Formula  Space group  Functional  Formation energy [eV/atom]  lab value
CaC2-I  I4/mmm  GGA-PBEsol  0.1  formation enthalpy = -62.7 kJ/mol (298 K)